DFT results

Crystal  Space group  System  Functional  Remark  Result
germanium (100) surface in the 2×1 reconstruction with one hydrogen atom at each end of every dimer  -  etch step (*Ge)2(*GeH)GeH + H2O(g) + NH3(g) → (*Ge)2(*GeH)Ge(OH) + H2(g) + NH3(g) (H2O replacing H, with NH3 as the proton's relay), simulation box with 1.28 nm² in-plane area  r2SCAN+rVV10  this method missed its lab check on barriers  forward barrier from the adsorbed state 1.39 eV; transition-state energy relative to the separated reactants 0.67 eV; energy barrier for the back reaction from the adsorbed product complex 1.13 eV; overall energy barrier (largest increase from any state to a subsequent one, including desorption) 1.39 eV
non-crystalline Si$_3$N$_4$ with 4.3 surface NH$_2$ and 4.3 surface NH per square nanometer  -  reaction toluidine → C7H8N* + H* (by N-H scission, opening one of the surface's Si-N bonds; toluidine = p-toluidine), 1.16 nm² slab cell, gas phase at 10 Pa  transition-state theory on r2SCAN+rVV10  this method missed its lab check on sticking probabilities; its edge-sharing tetrahedra may be unusually reactive; one patch of a glass that a learned potential made; the slab has a lower form  log10 of the net rate per site in s⁻¹ at 150 °C, ignoring competing reactions -10.2; log10 of the net rate per site in s⁻¹ at 250 °C, ignoring competing reactions -8.6; log10 of the net rate per site in s⁻¹ at 350 °C, ignoring competing reactions -7.5; log10 of the net rate per site in s⁻¹ at 450 °C, ignoring competing reactions -6.8
gas-phase dissociative ionization e⁻ + Si(NMe2)3(OEt) → Si(NMe2)2(OEt)⁺ + NMe2 + 2 e⁻  -  -  B2GP-PLYP-D3(BJ)//ωB97X-D3(BJ)  not checked against measurements  thermochemical threshold at 0 K 9.40 eV
gas-phase reaction Ru(cymene) + Si(OH)4 → RuH(OSi(OH)3)(cymene)  -  second reactant: a molecular model of a silanol, in a model with no Si-H; surface modeled: silica; cymene: p-cymene  transition-state theory with Eckart tunneling on PW6B95-D3(BJ)//ωB97X-D3(BJ) (ωB97X-V for some structures)  not checked against measurements; another of the model's groups binds in the highest saddle, which may lie too low; needs a change of spin, so may be far slower; overstated, as the saddle lies below the reactants  log10 of the singlet-channel high-pressure limiting rate coefficient in cm³ molecule⁻¹ s⁻¹ at 100 °C -12.4; log10 of the singlet-channel high-pressure limiting rate coefficient in cm³ molecule⁻¹ s⁻¹ at 200 °C -13.5; log10 of the singlet-channel high-pressure limiting rate coefficient in cm³ molecule⁻¹ s⁻¹ at 300 °C -14.1; log10 of the singlet-channel high-pressure limiting rate coefficient in cm³ molecule⁻¹ s⁻¹ at 400 °C -14.5
CH$_2$CHC* → CH$_2$* + CHC* step on the Si-terminated PtSi(011) surface, indexed with b < a < c  -  -  rev-vdW-DF2  -  breaking C–C bond length in the transition state 2.35 Å; imaginary frequency of the transition state (magnitude, rigid slab) 364 cm^-1; transition-state net Bader charge of the adsorbate -1.53 e; zero-point energy correction to the forward activation energy -0.13 eV
gas-phase dissociation 2-C4F6 → CF3CC + CF3  -  parent molecule: hexafluoro-2-butyne  r2SCAN-D4//ωB97X-D3(BJ)  not checked against measurements  ΔE$_{diss}$(0 K) 5.08 eV
the third transition state in the aqueous cleavage of the Si-Si bond of Si(SiH3)2(OH)-SiH3 (a cluster model of silicon) by water (helped by NH3)  -  3 further explicit waters, etchant at 1 mol/L, associative path; at this point: H transfer  ωB97M-V/SMD//B3LYP-D4  -  IAO partial charge of the central Si 1.03 e; IAO atomic charge on the departing Si atom -0.05 e
Pt2CuIn  P4/mmm  -  r2SCAN with spin–orbit coupling  not checked against measurements  a-axis Drude plasma energy squared 18.9 eV²; (ħω_p,c)² 35.0 eV²
anatase-phase TiO$_2$ doped with 3 Ti-site and 1 interstitial Ga per 16-formula-unit cell  -  lowest in energy of the arrangements tried, cell shape and volume relaxed, space group P1  r2SCAN+rVV10  not checked against measurements  average bond length at the Ti sites 1.945 Å; shortest Ti–X bond (X = any bonded atom) 1.810 Å; ECoN(Ti) 5.8; largest deviation of Ti from its ideal lattice site 0.18 Å; average bond length at the Ga sites 1.948 Å; shortest Ga–X bond (X = any bonded atom) 1.891 Å
isolated neutral Co–Bi diatomic system  -  b = 0 trajectory on the lowest electronic state found, as a function of relative translational energy  scalar-relativistic MP2  not checked against measurements; lacks spin-orbit coupling, which matters here  closest-approach distance at 300 eV 0.905 Å
oxygen interstitial at the Σ75 asymmetric grain boundary (3 $\bar{4}$ 0)/(2 $\bar{1}$1 10) in face-centered cubic copper, misorientation angle 52.2°  -  site no. 13 of 96 in order of increasing energy from a machine-learning potential, 1.04 solutes per nm²  LAK + Landauer transport  the same calculation in r2SCAN missed its lab check on pure metals' clean boundaries; may depend on the cell's size; may not be converged  solute-induced increase in specific grain boundary resistance 0.112 fΩ m²; areal resistance 0.313 fΩ m²; mean electron reflection probability 26.8 %; Landauer conductance divided by cross-sectional area 0.8541 ×10¹⁵ S/m²
bare Mo(110)  -  reaction Mo(CO)6 → Mo(CO)5* + CO* at a full inhibitor layer of methanethiol (bound by MeSH → CH3S* + ½ H2; 7.8 per nm²), less one molecule per cell,, 1.54 nm² cell, gas at 10 Pa  transition-state theory on optB88-vdW//r2SCAN+rVV10  not checked against measurements; from a constrained structure, not a true saddle; other bonds change too; the inhibitors move aside, over an unknown barrier; with estimated vibrations  log10 of the net rate per site in s⁻¹ at 150 °C, ignoring competing reactions -20.9; log10 of the net rate per site in s⁻¹ at 250 °C, ignoring competing reactions -17.6; log10 of the net rate per site in s⁻¹ at 350 °C, ignoring competing reactions -15.3
dissociative (e,2e) reaction of gas-phase LaO yielding La⁺ and atomic O  -  -  PBE0-D3(BJ)//ωB97X-D3(BJ)  not checked against measurements; an atom's spin-orbit lowering may be too small  thermochemical threshold at 0 K 13.17 eV
rhombohedral LaAlO$_3$  -  H-H pair ($\mathrm{H_{i}}$–$\mathrm{H_{i}}$), most stable configuration of each charge state  DD-r2SCAN  rough, as the host's stress is far from linear; not checked against measurements  pressure coefficient of the energy separation from the VBM up to the (+2/0) level 0 meV/GPa; rate of change with pressure of E$_C$ − E$_T$ for the (+2/0) level -8 meV/GPa
hexagonal La2O3  P-3m1  vacancy of O, on the O site with 4 La neighbours at a mean 2.39 Å, net spin 1 μB at charge -1 and 2 μB at charge -2, in a metastable form at charge -1  DD-r2SCAN  one charge is never the lowest (negative U); the spin is unsure  offset ΔQ of the potential energy curve minima for charge states -1 and -2 2.83 amu^½ Å; largest atomic displacement between the -1 and -2 charge states 0.19 Å
substitutional Zn at the Al site 4.2 Å below the Al/Ni-terminated NiAl(110) surface  -  -  rev-vdW-DF2  -  height of the zinc atom over the uppermost atoms of the pristine surface -4.17 Å; off-site displacement of Zn 0.00 Å; distance between Zn and the closest Ni atom 2.51 Å; distance between Zn and the closest Al atom 2.86 Å; QTAIM charge of Zn 0.12 e; maximum displacement of the host atoms 0.03 Å
bare IrO2(110)  -  etch step CH3F(g) → CH3 (on 1 O) + F (on 1 Ir) (CH3F breaking its C-F bond), 1.20 nm² cell  r2SCAN+rVV10  -  change in zero-point energy on adsorption, before reaction 0.07 eV; ZPE(product) − ZPE(separated reactants) 0.09 eV
bare TiN(100)  -  O atom (bonded to Mo, and to Ti of the surface; one of 2 alike) of intact adsorbed MoO2Cl2, coverage 0.86 per nm²  PBEsol ΔSCF on r2SCAN+rVV10 geometries  its lab check passed, but had no case like this  O 1s BE (vs. E$_F$, one-point calibration to experiment) 530.02 eV
amorphous Al2O3 on amorphous InGa3Zn2O8  -  O atom (bonded to 1 H at 0.98 Å and 2 Al at 1.78 to 1.87 Å; bonded to the added H; 2.4 Å into the amorphous Al2O3 from the interface) at an O vacancy with added 2 H (charge +4; 1.1 Å into the amorphous Al2O3 from the interface) in a stack  hybrid DFT (HSE06)  one small model of the interface; includes a wider rearrangement of the stack; atoms move off their sites; the passivant doesn't stay bonded at the defect  net charge on O from ground-state IAO population analysis -0.76 e
baddeleyite-type HfO$_2$  -  Cu incorporated on the Hf sublattice (CuHf), M$_{tot}$ = 2 μ_B at q = -1, M$_{tot}$ = 1 μ_B at q = -2, metastable state at q = -1  hybrid DFT (HSE06)  -  offset ΔQ of the potential energy curve minima for charge states -1 and -2 3.41 amu^½ Å; largest atomic displacement between the -1 and -2 charge states 0.18 Å
4H-SiC  P63mc  Rh on Si's site, on the hexagonal site of Si, net spin 2 μB at charge -1 and 3 μB at charge -2  HISS  such values missed their lab check  classical (Franck-Condon) emission energy for radiative electron capture at charge -1 0.45 eV; vertical optical transition energy for electron ionization at q = -2 1.16 eV; vertical PL energy, valence band hole captured by the defect at q = -2 2.52 eV; vertical absorption energy for exciting a valence band electron to the defect at charge -1 3.23 eV
Nb$_5$Te$_4$  I4/m, tetragonal  r2SCAN-relaxed structure  DFT-PBEsol  -  resistivity–mean free path product for transport along a, constant-λ approximation 31.5 ×10⁻¹⁶ Ω m²; (ρ₀λ)_c, constant mean free path 16.3 ×10⁻¹⁶ Ω m²; constant-mean-free-path ρλ (harmonic mean over the three principal axes) 24.0 ×10⁻¹⁶ Ω m²
free-standing (011) slab of antipolar orthorhombic (Pbca) ZrO$_2$ with 8 cation layers  -  6 adsorbed H$_2$O per face per 74 Å² surface unit cell, indices based on a 10.1 × 5.3 × 5.1 Å unit cell  r2SCAN+rVV10  not checked against measurements  cation interlayer distance d_1,2, counted from the surface and averaged over the two sides of the slab 1.782 Å; cation interlayer distance d_2,3, counted from the surface and averaged over the two sides of the slab 1.858 Å; cation interlayer distance d_3,4, counted from the surface and averaged over the two sides of the slab 1.817 Å; cation interlayer distance d_4,5, counted from the surface and averaged over the two sides of the slab 1.838 Å
Si(001)-(2×1):Cl  -  reaction Ge2H6(g) + Cl* → GeH3* + GeH3Cl(g) (exchange with a surface group; the two bonds swap partners) at a surface Ge atom next to Ge, slab model with a 2.36 nm² lateral cell  transition-state theory on HSE06-D3(BJ)//r2SCAN+rVV10  not checked against measurements  log10 of the rate constant in s⁻¹ from the adsorbed state at 800 °C 1.4